Computed values

Compound  System  Functional  Remark  E_ads for reactive adsorption from the gas phase (negative if exothermic) [eV]
Si(100)-(2×1) with one Cl on each dimer atom and adsorbed HCOOH  coverage 0.85 per nm², reacted: 1 of its O on 1 Si, its C on 1 Si, inserted into a surface bond, and in the surface 1 Si-Si bond opened  RPBE-D3//r²SCAN+rVV10  not checked against measurements; other products may be lower  0.42
CF2 on alpha-cristobalite SiO2(101) bearing 4.9 surface Si-CH3 groups per nm²  coverage 0.61 per nm², reacted: CHF2 (with H from the surface, on C)  RPBE-D3//r²SCAN+rVV10  not checked against measurements; other products may be lower  -2.53